- AgZnGeTe₃ (#14): DFT-r2SCAN G 12 GPa, E-modulus 32 GPa